DFT results

- bond-breaking step CH3CH2I* → CH3CHI* + hydrogen adatom on iridium (111) with a preadsorbed CH2CHCH2 density of 2.9 nm⁻², in-plane cell area 1.03 nm²: harmonic transition-state theory on RPBE//rev-vdW-DF2 (remark: the layer rearranges into a higher form than its reference, and a lower one may exist; the reactant is unbound in this method, so this means little) log10 of the forward rate constant in s⁻¹ at 200 °C -1.5, log10 of the forward rate constant in s⁻¹ at 300 °C 0.9, log10 of the forward rate constant in s⁻¹ at 400 °C 2.5